DFT results

| Compound | Symmetry | Theory | Remark | Energy relative to the Pm order with 62% unlike pairs [meV/atom] |
|---|---|---|---|---|
| In2GaAlP2As2 | Cm | DFT-PBE | - | 5.818 |
| In4NPAs2 | Cm | PBE+D3(BJ) | doubtful: it includes the strain energy of another functional's geometry | 15.25 |
| InGaAl2P4 | P1 | PET-OMat-S (machine-learned potential) | - | 0.729 |
| In2Ga2P2SbAs | Cm | DFT-r2SCAN | - | 17.98 |